Simulation summary

SrNiF5 [P21/c] by r2SCAN+U → bulk modulus 46 GPa
Y₄InSi₃ [Pmm2, #25] by r2SCAN → resistivity times mean free path along worst axis 65.5 ×10⁻¹⁶ Ω m²
MgCl₂·12H₂O [P2₁/c, #14] by HSE06 → calculated band gap 6.9 eV
TiFeSi [Pnma, #62] by r2SCAN → site moments (Ti) -0.11 μB, site moments (Fe) 2.21 μB
Rh₂Cu [P3̄m1, #164] by r2SCAN → unscreened plasma energy of free electrons 7.15 eV, least unscreened plasma energy over polarisations 6.37 eV, lowest plasmon 22.32 eV, plasmonic quality −ε1/ε2 at 633 nm 0.97, sunlight absorbed by an opaque piece 21 %, daylight through a 10 nm film 15 %
ordered Mg₀.₅Zn₀.₅Te [Pmc2₁, #26] by r2SCAN+rVV10 shifted to the HSE06 gap → refractive index at 589 nm (along a) 2.68, refractive index at 589 nm (along b) 2.65, refractive index at 589 nm (along c) 2.67
CaRu₂GeC [Cmcm, #63] by r2SCAN → states at the Fermi level 0.71 per eV per atom
Ti₂Pd₂Au₃ [C2/m, #12] by r2SCAN → mean Bader charge (Ti) 1.58 e, mean Bader charge (Pd) -0.44 e, mean Bader charge (Au) -0.76 e
TaCu₂Zn [P4mm, #99] by r2SCAN → interband ε2 (3 eV) 15, interband ε2 (5 eV) 8.6
Ce₂TaIr₄Si₃ [P4̄m2, #115] by r2SCAN → states at Fermi level with spin-orbit coupling 0.85 per eV per atom
Ca₂TiPt₄Ga₃ [P4̄m2, #115] by r2SCAN → electrons per atom (filled shells, Ti 3d) 2.8, band centre from the Fermi level (filled shells, Ti 3d) -2.31 eV, electrons per atom (filled shells, Pt 5d) 9.0, band centre from the Fermi level (filled shells, Pt 5d) -3.86 eV, electrons per atom (filled shells, Ga 4s) 1.4, band centre from the Fermi level (filled shells, Ga 4s) -6.99 eV
BaAl4Te7 [Pmn21] by r2SCAN+rVV10 → field gradient Vzz (Ba) -2.78 ×10²¹ V/m², field gradient's asymmetry (Ba) 0.69, quadrupole coupling size (Ba) 15.9 MHz, highest NQR line (Ba) 8.54 MHz